DFT results

Compound & System & Functional & Remark & Result \\
\hline
an O vacancy near the interface of nitrided SiO2 on 4H-SiC(11-20) & 2.0 Å into the amorphous SiO2 from interface 1, at a site bonded to 2 Si & HSE06 hybrid DFT & one site in one model; one charge is only metastable; this method missed its lab check & E(+1/0) − E$_{V}$, with E$_{V}$ of amorphous SiO$_{2}$ 1.70 eV; thermodynamic transition level (+1/0), energy below the conduction band minimum of amorphous SiO$_{2}$ 5.77 eV \\
interstitial-type H defect near the boundary of non-crystalline Al$_{2}$O$_{3}$ on non-crystalline SiO$_{2}$ & d = 1.5 Å from interface 1 into a-Al$_{2}$O$_{3}$, bonding: 1 O (q = +1), 2 Al (q = -1) & HSE06 hybrid DFT & one site in one model; a metastable level; the H stays a proton, with its electrons on the stack's own atoms; its depth differs with its charge; this method missed its lab check & E(0/-1) − E$_{V}$, with E$_{V}$ of amorphous SiO$_{2}$ 2.76 eV; thermodynamic transition level (0/-1), energy below the conduction band minimum of amorphous SiO$_{2}$ 4.71 eV \\